Simulation summary

At the EAM (force field) level, the (0001) facet of hexagonal close-packed titanium (9.3 Å film) shows an E_surf of 1.28 J/m². In experiments on Ti (P63/mmc), the mean surface energy is 1.7 J/m². At the rigid-ion Morse (force field) level, the (001) facet of ordered Mg₀.₆Zn₀.₄O (space group Immm, No. 71) (22.5 Å film) shows an E_surf of 1.99 J/m². According to PBEsol, the (11-20) surface of LiBiO3 (space group R-3c) (5.4 Å film) has an E_surf of 1.04 J/m². According to PBEsol, the (110) facet of Heusler ScCu₂In (4.5 Å film) has an E_surf of 1.48 J/m². At the r2SCAN level, the (112̄0) facet of CsCd₄As₃ (space group R3̄m, No. 166) (4.5 Å film) shows an E_surf of 0.36 J/m². According to RPBE, the (112̄0) facet of ordered Ga₀.₅Al₀.₅N (space group P3m1, No. 156) (7.9 Å film) (remark: doubtful: it includes the strain energy of another functional's geometry) has an E_surf of 1.81 J/m². At the PBEsol level, the (110) facet of rock-salt yttrium bismuthide (11.0 Å film) shows an E_surf of 1.07 J/m². According to rev-vdW-DF2, the (110) surface of YAuPb (space group F-43m) (11.9 Å film) (remark: doubtful: it includes the strain energy of another functional's geometry) has an E_surf of 1.20 J/m². According to PBEsol, the (112̄0) facet of SnGe₄STe₄ (space group R3m, No. 160) (6.3 Å film) has an E_surf of 0.44 J/m². According to SevenNet-l3i5+D3(BJ) (machine-learned potential), the (001) surface of Na4SnS4 (space group P-421c) (10.5 Å film) has an E_surf of 0.53 J/m². According to PBEsol, the (110) facet of MgZrRuGa (space group F4̄3m, No. 216) (4.5 Å film) has an E_surf of 1.49 J/m². According to PBEsol, the (110) surface of Li (space group Im-3m) (9.7 Å film) has an E_surf of 0.51 J/m². According to PET-MAD-S 1.6 (machine-learned potential), the (112̄0) facet of In₅NAs₄ (space group R3m, No. 160) (8.5 Å film) has an E_surf of 0.42 J/m². At the PBEsol level, the (100) facet of D022 tantalum trialuminide (space group I4/mmm, No. 139) (7.7 Å film) (remark: doubtful: it includes the strain energy of another functional's geometry) shows an E_surf of 2.17 J/m². According to PBEsol, the (010) facet of In₅P₂AsSb₂ (space group Cm, No. 8) (6.5 Å film) has an E_surf of 0.56 J/m². At the PBEsol level, the (11-20) surface of CdSnPAs (space group R3m) (8.5 Å film) shows an E_surf of 0.43 J/m². According to PBE+D3(BJ), the (112̄0) facet of Ga₂CS (space group R3m, No. 160) (3.5 Å film) (remark: doubtful: it includes the strain energy of another functional's geometry) has an E_surf of 0.95 J/m². According to PBEsol, the (001) facet of MoFe₂B₄ (space group Immm, No. 71) (12.5 Å film) has an E_surf of 2.74 J/m². According to PBE+D3(BJ), the (110) facet of rutile zinc fluoride (10.2 Å film) (remark: doubtful: it includes the strain energy of another functional's geometry) has an E_surf of 0.59 J/m². At the LDA level, the (101̄0) facet of Zn₃Si₂GeN₆ (space group P31m, No. 157) (9.4 Å film) (remark: doubtful: it includes the strain energy of another functional's geometry) shows an E_surf of 1.41 J/m². At the r²SCAN+rVV10 level, the (112̄0) facet of TaPbS₂ (space group P6₃/mmc, No. 194) (4.9 Å film) (remark: doubtful: it includes the strain energy of another functional's geometry) shows an E_surf of 1.27 J/m². At the revPBE level, the (112̄0) facet of zirconium carbosulfide MAX phase (space group P6₃/mmc, No. 194) (8.5 Å film) (remark: doubtful: it includes the strain energy of another functional's geometry) shows an E_surf of 2.14 J/m². At the PW91 level, the (010) facet of TiVSi₄ (space group Amm2, No. 38) (6.9 Å film) (remark: doubtful: it includes the strain energy of another functional's geometry) shows an E_surf of 1.69 J/m². According to PET-OMat-S (machine-learned potential), the (100) facet of costibite cobalt antimony sulfide (3.6 Å film) has an E_surf of 0.61 J/m². According to PBEsol, the (001) facet of Ru₃Rh (space group Cmcm, No. 63) (6.5 Å film) (remark: doubtful: it includes the strain energy of another functional's geometry) has an E_surf of 2.91 J/m². At the PBE level, the (0001) surface of NiSi2 (space group P-3m1) (5.3 Å film) (remark: doubtful: it includes the strain energy of another functional's geometry) shows an E_surf of 1.57 J/m². At the r²SCAN+D3(BJ)-ATM level, the (11-20) surface of Cu2AlGaO4 (space group P-3m1) (5.9 Å film) shows an E_surf of 1.40 J/m². According to PBE, the (111) facet of PtCu₃ (space group Pm3̄m, No. 221) (10.8 Å film) has an E_surf of 1.40 J/m². According to PBEsol, the (001) facet of Ta₂NbSi₆ (space group C222, No. 21) (13.1 Å film) has an E_surf of 2.65 J/m². At the PBE level, the (0001) facet of hexagonal europium(III) oxide (6.0 Å film) shows an E_surf of 0.63 J/m². According to r2SCAN, the (112̄0) facet of delta-tungsten mononitride (11.5 Å film) (remark: doubtful: it includes the strain energy of another functional's geometry) has an E_surf of 1.85 J/m². According to PBE, the (001) facet of Sb₃N₅ (space group Cmcm, No. 63) (5.2 Å film) (remark: doubtful: it includes the strain energy of another functional's geometry) has an E_surf of 1.52 J/m².